Crystal	Space group	Functional	Result
Ba3RhZn	Pmmn	r2SCAN+rVV10	interband imaginary permittivity ε″ at 3 eV 6.8; interband imaginary permittivity ε″ at 5 eV 2.9
CoAu$_2$F$_8$	C2/m	r2SCAN+U+rVV10	volume per atom 12.8 Å³/atom
K2CdZrO4	P2/m	r²SCAN	oxygen 2p occupation number per atom 5.1; centre of gravity of the occupied O 2p states with respect to the top of the valence band -2.08 eV
Na$_2$NiVF$_7$	Imma	r2SCAN+U shifted to the HSE06 gap	refractive index along the a axis at 589 nm 1.47; n$_b$(589 nm) 1.47; real part of the refractive index for E ∥ c at 589 nm 1.46
Ca$_2$LaYS$_4$	P2/m	r²SCAN	Ca 3d contribution to N(E$_F$) in states per eV per Ca atom 0.26; La 5d contribution to N(E$_F$) in states per eV per La atom 0.93; La 4f contribution to N(E$_F$) in states per eV per La atom 0.15; Y 4d contribution to N(E$_F$) in states per eV per Y atom 0.94; S 3p contribution to N(E$_F$) in states per eV per S atom 0.062
Rb$_3$Nd$_2$BiSe$_6$	C2/m	r2SCAN+rVV10 shifted to the HSE06 gap	refractive index extrapolated to infinite wavelength 2.45; electronic contribution to the dielectric constant 6.01; RI at 589 nm 2.65; static electronic birefringence 0.169; birefringence value (Δn) at λ = 589 nm 0.241; Abbe value 8.9
Pd7Cu	Fm-3m	r²SCAN	mean atoms-in-molecules (AIM) charge on Pd -0.05 e; mean atoms-in-molecules (AIM) charge on Cu 0.32 e
SrCu$_2$Zn$_2$	C2/c	r²SCAN	Sr 4d contribution to N(E$_F$) in states per eV per Sr atom 0.63; Cu 3d contribution to N(E$_F$) in states per eV per Cu atom 0.077; Zn 3d contribution to N(E$_F$) in states per eV per Zn atom 0.007